Computed values

Au4 V1 (space group C2/m, #12), (001)-plane biaxial strain: -0.8% by PET-OMat-S (machine-learned potential) → E$_{strain}$ 0.930 meV atom⁻¹, mean in-plane stress σ$_{∥}$ (positive = tensile) -1.100 GPa
Mo4AgGeC2 (space group P-6m2) by MACE-MPA-0 (machine-learned potential) → frequency of the lowest Γ-point optical mode (negative values denote imaginary frequencies) 56.40 cm^-1
Co5PtCu (space group I4mm) by PBEsol → calculated electronic band gap 0.0 eV
Ag3 Co1 (space group Pm-3m, #221) by PBEsol → formation enthalpy 0.4 eV per atom
Cu1 K2 Li2 Pd1 S4 (space group Cm, #8) by BEEF-vdW (remark: doubtful: it includes the strain energy of another functional's geometry) → formation enthalpy -0.9 eV per atom
Al1 Co1 Nb1 Ni1 (space group P4$_{2}$/mmc, #131) by PBEsol (remark: doubtful) → maximum local spin moment 0.853 μ_B
B1 Cu1 Ti1 (space group P-3m1, #164), (0001)-plane biaxial strain: +3% by LDA (remark: doubtful: the average over energy may be far from the value at the Fermi level itself, and can even change the other way) → electronic DOS in a window of about ±0.2 eV centered on the Fermi energy 0.441 states/eV per atom
SrMn7O12 (space group Im-3) by r2SCAN → electronic DOS in a window of about ±0.4 eV centered on the Fermi energy 0.150 states/eV per atom, electron spin polarization in an energy window around E$_{F}$ 99.97 %, maximum local spin moment 3.850 μ_B
SrTaAsO6 (space group P312) by MACE-MPA-0 (machine-learned potential) → formation enthalpy -2.5 eV per atom
Co2 In3 (space group P-3m1, #164) by PET-OMat-S (machine-learned potential) → C$_{44}$ 47.54 GPa, Poisson's ratio (Hill) 0.291, longitudinal wave velocity of the polycrystalline aggregate 4.316 km s⁻¹, transverse wave speed c$_{T}$ in a polycrystalline solid 2.343 km s⁻¹, elastic-constant Debye temperature T$_{D}$ 297.3 K
Li8 Sn1 (space group I4/mmm, #139) by mBEEF → V/N 18 Å³/atom
Ag1 Gd1 Se2 (space group I4$_{1}$md, #109), at 1.5 GPa by MS0 → maximum local spin moment 6.829 μ_B